First-principles data

| Compound | Space group | System | Functional | Result | experiment |
|---|---|---|---|---|---|
| Na2BeS2 | Ibam | - | r²SCAN+rVV10 | V/N 18.1 Å3/atom | - |
| MnV11N6H2 | Pm | - | r2SCAN meta-GGA | shear modulus 147 GPa; modulus of elasticity 371 GPa | - |
| Al5AuSi4 | Pmma | - | r2SCAN meta-GGA | formation energy from the elements 0.00 eV per atom | - |
| Al2Fe4GeSi | P1 | u: 6.8, double counting: fixed, bands: r2scan, kelvin: 600 | r²SCAN+DMFT at 600 K with U = 6.8 eV and a fixed double counting, paramagnetic | paramagnetic DMFT band gap 0.0 eV | - |
| Ba2NiO6Se | R-3m | - | r²SCAN+U | shear modulus 51 GPa; modulus of elasticity 132 GPa | - |
| CFeY3 | Cmcm | double counting: fixed, bands: pbesol, kelvin: 600 | PBEsol+DMFT at 600 K with a fixed double counting, paramagnetic | paramagnetic DMFT band gap 0.0 eV; mass renormalisation factor within DMFT 1.32; Sommerfeld parameter γ per f.u. in dynamical mean-field theory (DMFT) 18.4 mJ/(mol K²); maximum persistent local moment μ_loc (one Cartesian component, paramagnetic DMFT) 0.75 μB; maximum DMFT instantaneous local moment √⟨m_z²⟩ 1.93 μB | - |
| Ga3Te2 | R-3m | - | r²SCAN+rVV10 | formation energy from the elements -0.31 eV per atom | - |
| Cu3Si | Pmmn | spin polarisation off | r2SCAN meta-GGA | formation energy from the elements -0.06 eV per atom | Cu3Si (phase not stated): formation enthalpy -13.6 kJ/mol, or -0.0352 eV/atom |